Computed values

1. cubic perovskite BaNbO3 (space group Pm-3m), Re substituting for Nb, 1 in 8: MS-PBEl (remark: doubtful: it includes the strain energy of another functional's geometry) substitution energy 4.11 eV
2. rhombohedral Cu1 In4 Pt2 (space group R$\bar{3}$m), palladium dopant on a platinum site (PdPt), 1 in every 8 substituted: r2SCAN+SOC substitution energy 0.32 eV
3. Ag2FeSiS4 (space group Pc), Bi substituting for Si, 1 in 4: PBEsol substitution energy 1.86 eV
4. trigonal Cd2 Mg1 S1 Te2 (space group P3m1), vanadium dopant on a cadmium site (next to 3 S and 1 Te), 1 in every 8 substituted: r2SCAN+D3(BJ) substitution energy 0.74 eV
5. monoclinic As1 Ge1 P1 Zn1 (space group Cc), tellurium dopant on a phosphorus site (TeP), 1 in every 8 substituted: r²SCAN (remark: doubtful) substitution energy 1.21 eV
6. CdSiP$_2$ chalcopyrite, platinum dopant on a cadmium site (PtCd), 1 in every 10 substituted: PET-OMat-S (machine-learned potential) substitution energy 0.33 eV
7. CaSc2O4 (space group I41/amd), S substituting for O, 1 in 16: LDA (remark: doubtful: it includes the strain energy of another functional's geometry) substitution energy 3.56 eV
8. kesterite Cu$_2$ZnGeTe$_4$, palladium dopant on a copper site (PdCu) (site 2 of 2), 1 in every 8 substituted: PET-MAD-S 1.6 (machine-learned potential) substitution energy 0.18 eV